| compound | symmetry | system | functional | remark | result | experimental value |
|---|---|---|---|---|---|---|
| Zr2PdSb3 | P-4m2, #115 | - | DFT-LDA | - | density of states N(E) averaged over approximately EF ± 0.2 eV 0.540 states/eV per atom | - |
| BeCu2SiTe4 | I-42m, #121 | - | HSE | - | theoretical lowest direct band-gap energy E_dir 1.097 eV; direction-averaged hole mass mh (harmonic mean) 0.248 m₀ | - |
| ReMoB2 | Amm2, #38 | on the lattice of ReCrB2 | PET-OMat-S (machine-learned potential) | without LO-TO splitting | maximum zone-center phonon frequency (no LO-TO splitting) 769 1/cm | - |
| TaCu3 | Pm-3m, #221 | on the lattice of VCu3 | HSE | without LO-TO splitting | maximum zone-center phonon frequency (no LO-TO splitting) 168 1/cm | - |
| In3GaPAs3 | R3m, #160 | - | HSE | - | theoretical lowest direct band-gap energy E_dir 0.356 eV | - |
| CrSnO2 | P63/mmc, #194 | +0.75% biaxial strain in the (11-20) plane | r2SCAN+rVV10 | - | mean atomic volume 13.2 Å³/atom | - |
| CaAuCuSi2 | F222, #22 | - | HSE | - | theoretical band gap 0.00 eV | - |
| Hg4CdSe2Te3 | Imm2 | -0.5% biaxial strain in the (010) plane | Stillinger-Weber (force field) | - | lowest zone-center optical phonon frequency (negative if imaginary) 32.24 1/cm | - |
| Ni2B | I4/mcm, #140 | - | LAK | - | theoretical band gap 0.00 eV | band gap = 0 eV (metallic, no gap) |
| Nb3Mo5 | P-4m2, #115 | - | r²SCAN | - | density of states N(E) averaged over approximately EF ± 0.2 eV 0.526 states/eV per atom | - |
| Li2HgBr4 | I-42m, #121 | at 1.5 GPa | HSE | - | theoretical band gap 3.32 eV | - |
| CuMg3Zn2 | Amm2, #38 | - | PET-OMat-S (machine-learned potential) | - | bulk modulus B0 43 GPa | - |
| Ti2Co2NiAl | P2/m, #10 | - | SevenNet-l3i5 (machine-learned potential) | doubtful: it relaxed to a cell whose proportions differ from the given one's by over 8% | mean atomic volume 12.7 Å³/atom | - |
| NaZnCl3 | R-3 | on the lattice of NaMnCl3 | MACE-MPA-0 (machine-learned potential) | without LO-TO splitting | maximum zone-center phonon frequency (no LO-TO splitting) 233 1/cm | - |
| BaSe3 | P4/mbm | - | GGA-PBEsol | - | polycrystalline longitudinal sound velocity 3.820 km/s; polycrystalline shear wave velocity 2.231 km/s; elastic Debye temperature θD 249.0 K | - |
| Sc2SnSeS3 | Cm, #8 | - | PET-OMat-S (machine-learned potential) | - | G_Hill 24.12 GPa; Hill-averaged Young's modulus 61.13 GPa; largest normal-mode wavenumber at the simulation cell's Brillouin-zone center 310.9 1/cm; excess enthalpy over a mechanical mixture of C2/m Sc2SnSe4 and C2/m Sc2SnS4 -3.169 meV atom⁻¹; polycrystalline Poisson's ratio ν (Hill average) 0.267; polycrystalline longitudinal sound velocity 4.544 km/s | - |